According to PBEsol+D3(BJ), Ga3AlP4 [Cm] (biaxial ε∥ = -2%, (010) plane) has a computed band gap of 1.15 eV.